Computed values

According to r²SCAN+rVV10, glassy Hf₀.₅₇Al₀.₄₃O₀.₇₁₄N₀.₇₁₄ (remark: a learned potential made the glass) has an isochoric specific heat capacity from harmonic phonons at 500 K of 0.389 J/g·K and an isochoric specific heat capacity from harmonic phonons at 600 K of 0.405 J/g·K.
At the r²SCAN+rVV10 level, glassy Ge₄₀Te₂₁Se₁₈S₂₁ (at.%) (remark: a learned potential made the glass) shows an isochoric specific heat capacity from harmonic phonons at 500 K of 0.317 J/g·K and an isochoric specific heat capacity from harmonic phonons at 600 K of 0.319 J/g·K.
According to r2SCAN meta-GGA, melt-quenched amorphous Fe₅₇Hf₁₃W₁₀B₂₀ (at.%) (remark: a learned potential made the glass) has an isochoric specific heat capacity from harmonic phonons at 100 K of 0.163 J/g·K, an isochoric specific heat capacity from harmonic phonons at 150 K of 0.219 J/g·K, an isochoric specific heat capacity from harmonic phonons at 200 K of 0.252 J/g·K, an isochoric specific heat capacity from harmonic phonons at 250 K of 0.273 J/g·K, an isochoric specific heat capacity from harmonic phonons at 300 K of 0.287 J/g·K and an isochoric specific heat capacity from harmonic phonons at 400 K of 0.304 J/g·K.
According to r²SCAN+rVV10, glassy (ZrO₂)₀.₈₆(HfO₂)₀.₁₀₄(Al₂O₃)₀.₀₃₆ (remark: a learned potential made the glass) has an isochoric specific heat capacity from harmonic phonons at 500 K of 0.520 J/g·K and an isochoric specific heat capacity from harmonic phonons at 600 K of 0.537 J/g·K.
According to r²SCAN+rVV10, glassy Si₅₈C₄₂ (2.481 g/cm3) (remark: a learned potential made the glass) has an isochoric specific heat capacity from harmonic phonons at 500 K of 0.979 J/g·K and an isochoric specific heat capacity from harmonic phonons at 600 K of 1.03 J/g·K.
At the r²SCAN+rVV10 level, amorphous Si83Zr12La5 oxide (remark: a learned potential made the glass) shows an isochoric specific heat capacity from harmonic phonons at 100 K of 0.238 J/g·K, an isochoric specific heat capacity from harmonic phonons at 150 K of 0.364 J/g·K, an isochoric specific heat capacity from harmonic phonons at 200 K of 0.469 J/g·K, an isochoric specific heat capacity from harmonic phonons at 250 K of 0.557 J/g·K, an isochoric specific heat capacity from harmonic phonons at 300 K of 0.630 J/g·K and an isochoric specific heat capacity from harmonic phonons at 400 K of 0.740 J/g·K.
According to r²SCAN+rVV10, amorphous Bi61Al32Ta7 oxide (remark: a learned potential made the glass) has an isochoric specific heat capacity from harmonic phonons at 100 K of 0.140 J/g·K, an isochoric specific heat capacity from harmonic phonons at 150 K of 0.192 J/g·K, an isochoric specific heat capacity from harmonic phonons at 200 K of 0.233 J/g·K, an isochoric specific heat capacity from harmonic phonons at 250 K of 0.263 J/g·K, an isochoric specific heat capacity from harmonic phonons at 300 K of 0.285 J/g·K and an isochoric specific heat capacity from harmonic phonons at 400 K of 0.314 J/g·K.
According to r²SCAN+rVV10, glassy Si₀.₈Ca₀.₂O₀.₆₈₆N₀.₇₄₃ (remark: a learned potential made the glass) has an isochoric specific heat capacity from harmonic phonons at 100 K of 0.224 J/g·K, an isochoric specific heat capacity from harmonic phonons at 150 K of 0.374 J/g·K, an isochoric specific heat capacity from harmonic phonons at 200 K of 0.503 J/g·K, an isochoric specific heat capacity from harmonic phonons at 250 K of 0.613 J/g·K, an isochoric specific heat capacity from harmonic phonons at 300 K of 0.705 J/g·K and an isochoric specific heat capacity from harmonic phonons at 400 K of 0.840 J/g·K.
According to r²SCAN+rVV10, glassy Si₆Se₉₄ (at.%) (remark: a learned potential made the glass) has an isochoric specific heat capacity from harmonic phonons at 500 K of 0.321 J/g·K and an isochoric specific heat capacity from harmonic phonons at 600 K of 0.324 J/g·K.
At the r²SCAN+rVV10 level, amorphous As21Ge15Te49Se15 (remark: a learned potential made the glass) shows an isochoric specific heat capacity from harmonic phonons at 100 K of 0.188 J/g·K, an isochoric specific heat capacity from harmonic phonons at 150 K of 0.215 J/g·K, an isochoric specific heat capacity from harmonic phonons at 200 K of 0.228 J/g·K, an isochoric specific heat capacity from harmonic phonons at 250 K of 0.234 J/g·K, an isochoric specific heat capacity from harmonic phonons at 300 K of 0.238 J/g·K and an isochoric specific heat capacity from harmonic phonons at 400 K of 0.242 J/g·K.
According to r²SCAN+rVV10, glassy ZnO–In₂O₃ (80.2 mol% ZnO, 19.8 mol% In₂O₃) (remark: a learned potential made the glass) has an isochoric specific heat capacity from harmonic phonons at 100 K of 0.207 J/g·K, an isochoric specific heat capacity from harmonic phonons at 150 K of 0.293 J/g·K, an isochoric specific heat capacity from harmonic phonons at 200 K of 0.357 J/g·K, an isochoric specific heat capacity from harmonic phonons at 250 K of 0.403 J/g·K, an isochoric specific heat capacity from harmonic phonons at 300 K of 0.435 J/g·K and an isochoric specific heat capacity from harmonic phonons at 400 K of 0.473 J/g·K.
At the r²SCAN+rVV10 level, glassy Ge₄₅Sb₁₇Te₁₀Se₂₈ (at.%) (remark: a learned potential made the glass) shows an isochoric specific heat capacity from harmonic phonons at 100 K of 0.205 J/g·K, an isochoric specific heat capacity from harmonic phonons at 150 K of 0.240 J/g·K, an isochoric specific heat capacity from harmonic phonons at 200 K of 0.257 J/g·K, an isochoric specific heat capacity from harmonic phonons at 250 K of 0.265 J/g·K, an isochoric specific heat capacity from harmonic phonons at 300 K of 0.270 J/g·K and an isochoric specific heat capacity from harmonic phonons at 400 K of 0.276 J/g·K.